vdW-DF-cx predicts that NbReSTe3 (P3m1) has a volume of 23.7 A^3/atom. MACE-MPA-0 (machine-learned potential) gives MgCdZnO3 (P3m1) a volume of 11.1 A^3/atom.